LAK on r2SCAN geometries gives an H atom (neighbours Zn at 1.66 Å (which has 3 O), Ga at 1.69 Å (3 O); nearest O at 2.58 and 2.79 Å) at an O vacancy holding one H (charge 0; as H on metal; the missing O was bonded to 2 Ga and 1 Zn; nearest metals Ga at 1.7 Å, Ga at 1.8 Å, Zn at 2.0 Å, Ga at 3.5 Å and Zn at 3.6 Å) in a-In–Ga–Zn–O with cation ratio In:Ga:Zn = 1:3:2 (remark: a learned potential made the glass; this form is never the stable one in HSE06) an atomic s spin population ρ$_{s}$ in the PAW sphere of 0.051 electrons.
r2SCAN predicts that a Zn atom (neighbours O at 1.88, 1.96, 2.09 and 2.15 Å; nearest metal Zn at 2.66 Å; 4.24 Å from the defect) at interstitial H (charge 0; as H on metal; nearest metals Zn at 1.7 Å, Zn at 1.8 Å, Zn at 2.4 Å, Zn at 2.7 Å and Zn at 3.4 Å) in a-GaZnO (Ga:Zn = 1:5) (remark: a learned potential made the glass; the structure isn't a minimum in HSE06; this form is never the stable one in HSE06) has an atomic s spin population ρ$_{s}$ in the PAW sphere of -0.002 electrons, a l = 1 projected spin population in the atom's PAW augmentation sphere of 0.003 electrons and an on-site d spin population (PAW sphere) of 0.009 electrons.
HSE06 on r2SCAN geometries gives an In atom (neighbours O at 2.00, 2.04, 2.23, 2.28, 2.45 and 2.47 Å; nearest metal Ga at 3.30 Å; 5.88 Å from the defect) at an O vacancy holding one H (charge 0; as H on metal; the missing O was bonded to 3 Ga; nearest metals Ga at 1.8 Å, Ga at 1.9 Å, Ga at 2.2 Å, Ga at 3.3 Å and In at 3.9 Å) in a-InGaO (In:Ga = 1:5) (remark: a learned potential made the glass; the structure isn't a minimum in HSE06; this form is never the stable one in HSE06) an atomic s spin population ρ$_{s}$ in the PAW sphere of 0.003 electrons, a l = 1 projected spin population in the atom's PAW augmentation sphere of 0.001 electrons and an on-site d spin population (PAW sphere) of 0.000 electrons.
LAK on r2SCAN geometries predicts that an O atom (neighbours Ga at 1.92 Å (which has 4 O), Zn at 1.94 Å (4 O), Ga at 2.00 Å (4 O), Ga at 2.18 Å (5 O); 2.53 Å from the defect) at interstitial H (charge 0; as H on metal; nearest metals Zn at 1.8 Å, Zn at 2.1 Å, In at 2.6 Å, Zn at 2.8 Å and In at 3.1 Å) in amorphous InGaZnO$_{4}$ generated with a cooling rate of 3 K/ps (remark: a learned potential made the glass; the structure isn't a minimum in HSE06; this form is never the stable one in HSE06) has an atomic s spin population ρ$_{s}$ in the PAW sphere of 0.003 electrons and a l = 1 projected spin population in the atom's PAW augmentation sphere of 0.051 electrons.
r2SCAN predicts that an O atom (neighbours Ga at 1.84 Å (which has 4 O), Ga at 1.88 Å (4 O), Ga at 2.04 Å (4 O); 2.99 Å from the defect) at an O vacancy holding one H (charge 0; as H on metal; the missing O was bonded to 3 Ga; nearest metals Ga at 1.8 Å, Ga at 1.9 Å, Ga at 2.1 Å, Ga at 3.1 Å and Ga at 3.3 Å) in Ga$_{2}$O$_{3}$ in the amorphous phase (remark: a learned potential made the glass; this form is never the stable one in HSE06) has an atomic s spin population ρ$_{s}$ in the PAW sphere of 0.015 electrons and a l = 1 projected spin population in the atom's PAW augmentation sphere of 0.070 electrons.
r2SCAN gives an O atom (neighbours Zn at 2.03 Å (which has 4 O), In at 2.14 Å (5 O), In at 2.15 Å (6 O), In at 2.26 Å (4 O); 3.28 Å from the defect) at an O vacancy holding one H (charge 0; as H on metal; the missing O was bonded to 2 In, 1 Ga and 1 Zn; nearest metals In at 1.7 Å, Zn at 1.9 Å, Ga at 2.5 Å, In at 2.7 Å and Zn at 3.9 Å) in a-In–Ga–Zn–O with cation ratio In:Ga:Zn = 1:2:1 (remark: a learned potential made the glass; this form is never the stable one in HSE06) an atomic s spin population ρ$_{s}$ in the PAW sphere of 0.006 electrons and a l = 1 projected spin population in the atom's PAW augmentation sphere of 0.051 electrons.
r2SCAN gives a Zn atom (neighbours O at 1.95, 1.98, 2.00 and 2.01 Å; H at 1.79 Å; nearest metal Ga at 2.84 Å; 1.79 Å from the defect) at interstitial H (charge 0; as H on metal; nearest metals Zn at 1.8 Å, In at 2.0 Å, In at 2.7 Å, Zn at 2.9 Å and Zn at 3.6 Å) in a-In–Ga–Zn–O with cation ratio In:Ga:Zn = 5:1:3 (remark: a learned potential made the glass; the structure isn't a minimum in HSE06; this form is never the stable one in HSE06) an atomic s spin population ρ$_{s}$ in the PAW sphere of -0.012 electrons, a l = 1 projected spin population in the atom's PAW augmentation sphere of -0.007 electrons and an on-site d spin population (PAW sphere) of 0.081 electrons.
r2SCAN gives an O atom (neighbours Zn at 1.93 Å (which has 5 O), In at 2.03 Å (4 O), In at 2.08 Å (5 O); 3.21 Å from the defect) at an O vacancy (charge +1; the missing O was bonded to 1 In and 2 Zn; nearest metals Zn at 1.5 Å, In at 2.0 Å, Zn at 2.6 Å, Zn at 3.3 Å and Zn at 3.4 Å) in a-In–Ga–Zn–O with cation ratio In:Ga:Zn = 2:1:3 (remark: a learned potential made the glass; it may ionize in a larger cell; this form is never the stable one in HSE06) an atomic s spin population ρ$_{s}$ in the PAW sphere of 0.006 electrons and a l = 1 projected spin population in the atom's PAW augmentation sphere of 0.064 electrons.
HSE06 on r2SCAN geometries predicts that an In atom (neighbours O at 2.07, 2.13, 2.14, 2.16 and 2.18 Å; nearest metal Ga at 3.06 Å; 4.21 Å from the defect) at an O vacancy (charge +1; the missing O was bonded to 1 Ga and 3 Zn; nearest metals Zn at 1.8 Å, Zn at 2.1 Å, Zn at 2.3 Å, Ga at 2.7 Å and Zn at 2.9 Å) in amorphous In-Ga-Zn oxide (In:Ga:Zn = 1:3:6) (remark: a learned potential made the glass; this form is never the stable one in HSE06) has an atomic s spin population ρ$_{s}$ in the PAW sphere of 0.001 electrons, a l = 1 projected spin population in the atom's PAW augmentation sphere of 0.000 electrons and an on-site d spin population (PAW sphere) of 0.000 electrons.
r2SCAN gives a Ga atom (neighbours O at 1.80, 1.83 and 1.84 Å; nearest metal Ga at 2.51 Å; 4.83 Å from the defect) with the most spin in its sphere at an O vacancy holding one H (charge 0; as H on metal; the missing O was bonded to 3 Ga; nearest metals Ga at 1.7 Å, Ga at 1.8 Å, Ga at 2.4 Å, Ga at 3.4 Å and Ga at 3.7 Å) in a-GaZnO (Ga:Zn = 5:1) (remark: a learned potential made the glass; this form is never the stable one in HSE06) an atomic s spin population ρ$_{s}$ in the PAW sphere of 0.059 electrons, a l = 1 projected spin population in the atom's PAW augmentation sphere of 0.111 electrons and an on-site d spin population (PAW sphere) of 0.017 electrons.
r2SCAN predicts that an H atom (neighbours In at 1.83 Å (which has 4 O), Zn at 1.86 Å (3 O); nearest O at 2.56 and 2.76 Å) at an O vacancy holding two H (charge +1; as two H on metals; the missing O was bonded to 1 In and 3 Zn; nearest metals In at 1.9 Å, Zn at 2.1 Å, Zn at 2.2 Å, Zn at 2.4 Å and In at 3.3 Å) in a-InZnO (In:Zn = 1:3) (remark: a learned potential made the glass; the structure isn't a minimum in HSE06; this form is never the stable one in HSE06) has an atomic s spin population ρ$_{s}$ in the PAW sphere of 0.002 electrons.
LAK on r2SCAN geometries predicts that an H atom (neighbours Zn at 1.74 Å (which has 4 O), Zn at 1.95 Å (4 O); nearest O at 2.37 and 2.44 Å) with the most spin in its sphere at interstitial H (charge 0; as H on metal; nearest metals Zn at 1.7 Å, Zn at 2.0 Å, In at 3.1 Å, Ga at 3.1 Å and Zn at 3.3 Å) in amorphous In-Ga-Zn oxide (In:Ga:Zn = 2:1:2) (remark: a learned potential made the glass; the structure isn't a minimum in HSE06; this form is never the stable one in HSE06) has an atomic s spin population ρ$_{s}$ in the PAW sphere of 0.187 electrons.